*Al(CH3)Br2 → *Al(CH3)Br + *Br on Al3Ta(110) (Al-terminated) by rev-vdW-DF2 -> TS Al···Br distance (bond cleavage) 4.94 angstrom, ν_imag of the transition state (magnitude, slab frozen) 14 cm⁻¹, net adsorbate charge at the transition state from Bader analysis -1.05 e, ZPE(TS) − ZPE(reactant state) -0.01 eV
surface reaction AlBr3* → AlBr2* + Br* on the Al-terminated γ-TiAl(110) surface by rev-vdW-DF2 -> TS Al···Br distance (bond cleavage) 3.06 angstrom, ν_imag of the transition state (magnitude, slab frozen) 46 cm⁻¹, net adsorbate charge at the transition state from Bader analysis -1.44 e, ZPE(TS) − ZPE(reactant state) -0.01 eV
loss of one Br atom from adsorbed AlBr2I to the Al/Sc-terminated Al3Sc(111) surface, leaving AlBrI* and Br* by rev-vdW-DF2 -> TS Al···Br distance (bond cleavage) 3.31 angstrom, ν_imag of the transition state (magnitude, slab frozen) 36 cm⁻¹, net adsorbate charge at the transition state from Bader analysis -1.19 e, ZPE(TS) − ZPE(reactant state) -0.01 eV
Al–Br bond cleavage in Al(N(CH3)2)3Br* to give Al(N(CH3)2)3* and Br* on the Al-terminated (110) surface of Al3Ti by rev-vdW-DF2 -> TS Al···Br distance (bond cleavage) 3.15 angstrom, ν_imag of the transition state (magnitude, slab frozen) 59 cm⁻¹, net adsorbate charge at the transition state from Bader analysis -1.23 e, ZPE(TS) − ZPE(reactant state) -0.05 eV
dissociation of adsorbed Al(CH3)2Br into adsorbed Al(CH3)2 and Br on Mo(111) by rev-vdW-DF2 -> TS Al···Br distance (bond cleavage) 3.90 angstrom, ν_imag of the transition state (magnitude, slab frozen) 44 cm⁻¹, net adsorbate charge at the transition state from Bader analysis -0.38 e, ZPE(TS) − ZPE(reactant state) 0.00 eV